At the PBEsol level, LaNi2Ag3 (P6/mmm, #191) shows a volume of 18 A^3/atom.